Calculated properties

r2SCAN+rVV10 predicts that the reaction BuSH → SBu* + H* (by S-H scission, on the surface's metal atoms; BuSH = butanethiol) on (0001)-oriented Ru with a (2×2) superstructure of hcp-bound O (one O per four surface Ru atoms) (lateral cell area: 1.01 nm²) (remark: not checked against measurements) has an energy of the adsorbed products relative to the separated reactants, with surface annealing of -2.57 eV.